HCOOH* decomposition to COOH* and H* on the (211) face of iridium carrying 1.6 acetylacetonate groups per square nanometer, 1.82 nm² cell, acac: acetylacetonate
functional: optB88-vdW//rev-vdW-DF2
remark: the same calculation in rev-vdW-DF2 missed its lab check on clean surfaces' barriers; the layer has a lower arrangement that the search missed; counts from the reactant's rearranged layer; the top may be too high, as its layer is in a higher form than the reactant's; the search may have missed a lower arrangement of the layer
reverse activation energy relative to the separately adsorbed products: 1.43 eV

Cl loss from SiCl2* to give SiCl* and Cl* on the Si-terminated (110) facet of Mo3Si already carrying 8.9 C adatoms per nm², periodic surface cell of 1.35 square nanometres
functional: RPBE//rev-vdW-DF2
remark: the surface itself rearranges; the layer rearranges into a higher form than its reference, and a lower one may exist; the saddle has no imaginary mode on a rigid slab; may include a further rebuilding of the surface
reverse activation energy relative to the separately adsorbed products: 0.74 eV

reaction SiH3CH3* → SiH2CH3* + H* on Si-terminated MnP-type RhSi(011) (axes b < a < c) precovered with 20.2 Rh per nm², periodic surface cell of 1.58 square nanometres
functional: RPBE//rev-vdW-DF2
remark: the saddle has no imaginary mode on a rigid slab; the saddle is mainly another motion than the bond's breaking; further bonds break past the saddle
reverse activation energy relative to the separately adsorbed products: 2.02 eV
apparent activation barrier, referenced to the gas-phase reactant: -0.44 eV

the reaction SiH4* → SiH3* + H* on Ni/Si-terminated NiSi(111) precovered with 6.9 Cl per nm², 1.16 nm² cell
functional: RPBE//rev-vdW-DF2
remark: the layer rearranges into a higher form than its reference, and a lower one may exist
reverse activation energy relative to the separately adsorbed products: 0.53 eV

reaction Al(CH3)3* → Al(CH3)2* + CH3* on Al-terminated RuAl(100) precovered with 2.5 Me-amd per nm², 1.61 nm² cell, Me-amd: N,N'-dimethylacetamidinate
functional: RPBE//rev-vdW-DF2
remark: the layer rearranges into a higher form than its reference, and a lower one may exist
reverse activation energy relative to the separately adsorbed products: 0.84 eV

the reaction CoCl2* → CoCl* + Cl* on Al/Co-terminated CoAl(110) precovered with 5.5 C2H5 per nm², 0.91 nm² cell
functional: r2SCAN+rVV10//rev-vdW-DF2
remark: the same calculation in rev-vdW-DF2 missed its lab check on clean surfaces' barriers; the energy of spin polarization is rev-vdW-DF2's; the program warned about an electronic state; the layer rearranges into a higher form than its reference, and a lower one may exist; the saddle has no imaginary mode on a rigid slab; the search may have missed a lower arrangement of the layer; the slab's lower magnetic state isn't used; may be off by tenths of an eV, from the treatment of spin
reverse activation energy relative to the separately adsorbed products: 1.15 eV

reaction OH* → H* + O* on Si-terminated IrSi(011) (axes b < a < c) precovered with 15.3 Si per nm², periodic surface cell of 1.57 square nanometres
functional: rev-vdW-DF2
remark: this method missed its lab check on clean surfaces' barriers; the surface itself rearranges; the barrier may be too high, as the path starts above the reactants' lowest state; the layer is metastable
reverse activation energy relative to the separately adsorbed products: 1.67 eV

surface reaction AlH(CH3)2* → Al(CH3)2* + H* on aluminum-terminated Al3Ta(110) precovered with 3.6 N(CH3)2/nm², periodic surface cell of 1.4 square nanometres
functional: rev-vdW-DF2
remark: this method missed its lab check on clean surfaces' barriers; the layer rearranges into a higher form than its reference, and a lower one may exist
reverse activation energy relative to the separately adsorbed products: 0.71 eV

H elimination from adsorbed SiH3Cl to adsorbed SiH2Cl on Si-terminated PtSi(011) (lattice axes b < a < c) carrying 5.1 F/nm², periodic surface cell of 1.58 square nanometres
functional: optB88-vdW//rev-vdW-DF2
remark: the same calculation in rev-vdW-DF2 missed its lab check on clean surfaces' barriers; the surface itself rearranges; the layer rearranges into a higher form than its reference, and a lower one may exist; the products may have a lower form, or attract; the top lies below the separated reactants or products
reverse activation energy relative to the separately adsorbed products: -0.18 eV

reaction H2* → 2 H* on Al/Ir-terminated IrAl(110) precovered with 4.9 I per nm², periodic surface cell of 1.02 square nanometres
functional: rev-vdW-DF2
remark: this method missed its lab check on clean surfaces' barriers
reverse activation energy relative to the separately adsorbed products: 1.65 eV
apparent activation barrier, referenced to the gas-phase reactant: 1.01 eV

reaction Me-amd* → CH3NC(CH3)NCH2* + H* on Ru(10-15) precovered with 23.6 B per nm², 1.35 nm² cell, Me-amd: N,N'-dimethylacetamidinate
functional: rev-vdW-DF2
remark: this method missed its lab check on clean surfaces' barriers; the surface itself rearranges; the barrier may be far too high, as the path may not begin at the reactant's lowest pose; the search may have missed a lower arrangement of the layer; the barrier may be too low, as DFT didn't follow the whole path
reverse activation energy relative to the separately adsorbed products: 2.19 eV

SiH3CH3* scission to SiH2CH3* + H* over Ni-terminated δ-phase Ni2Si (100) (lattice axes b < a < c) carrying 2.9 preadsorbed PF3 per nm², periodic surface cell of 1.05 square nanometres
functional: r2SCAN+rVV10//rev-vdW-DF2
remark: the same calculation in rev-vdW-DF2 missed its lab check on clean surfaces' barriers; the layer rearranges into a higher form than its reference, and a lower one may exist
reverse activation energy relative to the separately adsorbed products: 0.83 eV
apparent activation barrier, referenced to the gas-phase reactant: -1.57 eV
ΔE_a,app (covered − clean), with gas-phase reference states: 0.31 eV

H loss from SiH4* to give SiH3* and H* on the Si-terminated (112) facet of tetragonal-phase WSi2 already carrying 16.9 F adatoms per nm², periodic surface cell of 1.24 square nanometres
functional: RPBE//rev-vdW-DF2
remark: the surface itself rearranges; the layer rearranges into a lower form than its reference; the layer rearranges into a higher form than its reference, and a lower one may exist; the layer has a lower arrangement that the search missed; may include a further rebuilding of the surface
reverse activation energy relative to the separately adsorbed products: 1.52 eV

surface reaction SiH2I2* → SiHI2* + H* on silicon-terminated NbSi2(10-12) precovered with 7.8 CH3/nm², periodic surface cell of 1.53 square nanometres
functional: rev-vdW-DF2
remark: this method missed its lab check on clean surfaces' barriers; the surface itself rearranges; the layer rearranges into a higher form than its reference, and a lower one may exist; an adsorbate has partly split; may include a further rebuilding of the surface
reverse activation energy relative to the separately adsorbed products: 1.60 eV

reaction H2* → 2 H* on H-precovered (14.9 nm⁻²), Al/Ni-terminated NiAl(110), periodic surface cell of 0.94 square nanometres
functional: optB88-vdW//rev-vdW-DF2
remark: the same calculation in rev-vdW-DF2 missed its lab check on clean surfaces' barriers; the layer rearranges into a higher form than its reference, and a lower one may exist; DFT didn't follow the whole path
reverse activation energy relative to the separately adsorbed products: 0.50 eV

surface reaction SiH4_ads → SiH3_ads + H_ads on Mo(321) with 10.8 × 10¹⁴ cm⁻² of preadsorbed F, periodic surface cell of 1.11 square nanometres
functional: RPBE//rev-vdW-DF2
remark: the layer rearranges into a higher form than its reference, and a lower one may exist; the saddle has no imaginary mode on a rigid slab
reverse activation energy relative to the separately adsorbed products: 0.32 eV

Cl loss from SiH3Cl* to give SiH3* and Cl* on the Si-terminated (10-12) facet of TaSi2 already carrying 7.9 Br adatoms per nm², periodic surface cell of 1.53 square nanometres
functional: RPBE//rev-vdW-DF2
remark: the surface itself rearranges; the layer rearranges into a lower form than its reference; an adsorbed state may be short-lived; the layer has a lower arrangement that the search missed; the layer rearranges into a higher form than its reference, and a lower one may exist; may include a further rebuilding of the surface
reverse activation energy relative to the separately adsorbed products: 0.63 eV

elementary step *Si3H8 → *SiH3SiH2SiH2 + *H on Si-terminated C54-TiSi2(111) in the presence of 4.4 preadsorbed CH3CH(CH3)O per nm², periodic surface cell of 1.36 square nanometres
functional: RPBE//rev-vdW-DF2
remark: the surface itself rearranges; the layer rearranges into a higher form than its reference, and a lower one may exist; the layer has a lower arrangement that the search missed; the saddle has no imaginary mode on a rigid slab; counts from the reactant's rearranged layer; the top may be too high, as its layer is in a higher form than the reactant's; the search may have missed a lower arrangement of the layer; the barrier may be too low, as DFT didn't follow the whole path
reverse activation energy relative to the separately adsorbed products: 1.72 eV

CH3CH2I* → CH3CHI* + H* on Rh(111) already carrying 9.9 × 10¹⁴ CO/cm², periodic surface cell of 1.01 square nanometres
functional: rev-vdW-DF2
remark: this method missed its lab check on clean surfaces' barriers; the layer rearranges into a higher form than its reference, and a lower one may exist; an adsorbed state may be short-lived
reverse activation energy relative to the separately adsorbed products: 0.50 eV

the reaction Ni(CO)4* → Ni(CO)3* + CO* on Si-terminated NiSi2(111) precovered with 15.6 Ni per nm², 1.15 nm² cell
functional: optB88-vdW//rev-vdW-DF2
remark: the same calculation in rev-vdW-DF2 missed its lab check on clean surfaces' barriers; the saddle is mainly another motion than the bond's breaking
reverse activation energy relative to the separately adsorbed products: 2.72 eV
apparent activation barrier, referenced to the gas-phase reactant: -1.04 eV

H loss from SiH3Cl* to give SiH2Cl* and H* on the Si-terminated (112) facet of tetragonal-phase MoSi2 already carrying 16.9 F adatoms per nm², periodic surface cell of 1.24 square nanometres
functional: rev-vdW-DF2
remark: this method missed its lab check on clean surfaces' barriers; the surface itself rearranges; the layer rearranges into a higher form than its reference, and a lower one may exist; the layer has a lower arrangement that the search missed; may include a further rebuilding of the surface
reverse activation energy relative to the separately adsorbed products: 0.81 eV

the reaction SiH2I2* → SiH2I* + I* on Si-terminated CoSi2(111) precovered with 2.7 Me-amd per nm², 1.49 nm² cell, Me-amd: N,N'-dimethylacetamidinate
functional: optB88-vdW//rev-vdW-DF2
remark: the same calculation in rev-vdW-DF2 missed its lab check on clean surfaces' barriers; the layer rearranges into a lower form than its reference; an adsorbed state may be short-lived; the layer has a lower arrangement that the search missed; the barrier may be too low, as DFT didn't follow the whole path
reverse activation energy relative to the separately adsorbed products: 1.93 eV

the reaction Cu(P(CH3)3)(acac)* → Cu(P(CH3)3)* + acac* on Al-terminated θ-CuAl2(001) precovered with 10.9 Al per nm², 1.83 nm² cell, acac: acetylacetonate
functional: rev-vdW-DF2
remark: this method missed its lab check on clean surfaces' barriers; the surface itself rearranges; the layer rearranges into a higher form than its reference, and a lower one may exist; the saddle has no imaginary mode on a rigid slab; an earlier saddle may be higher
reverse activation energy relative to the separately adsorbed products: 1.45 eV

reaction SiH3Cl* → SiH3* + Cl* on Ru/Si-terminated CsCl-type RuSi(110) precovered with 14.4 Si per nm², periodic surface cell of 0.97 square nanometres
functional: optB88-vdW//rev-vdW-DF2
remark: the same calculation in rev-vdW-DF2 missed its lab check on clean surfaces' barriers; the surface itself rearranges
reverse activation energy relative to the separately adsorbed products: 1.55 eV

reaction Al(CH3)* → Al* + CH3* on Al-terminated Al3Ti(110) precovered with 10.7 C per nm², periodic surface cell of 1.4 square nanometres
functional: rev-vdW-DF2
remark: this method missed its lab check on clean surfaces' barriers; the surface itself rearranges; the layer rearranges into a lower form than its reference; the layer has a lower arrangement that the search missed; the saddle has no imaginary mode on a rigid slab; may include a further rebuilding of the surface
reverse activation energy relative to the separately adsorbed products: 0.78 eV